## vitreous Ta3N5, reaction Ta-N + H2S → Ta-SH + H-N of one molecule with one Ta-N bond, single 2.06 Å bond chosen for a low TS, attacked Ta in TaN_6 coordination, leaving N in NTa_3 coordination with angles of 100° and 144° to the bond, before the molecule comes
r2SCAN+rVV10 results
remark: a learned potential made the glass
Bader charge on the attacked Ta atom: 2.59 e
partial charge (Bader) on the leaving N: -1.46 e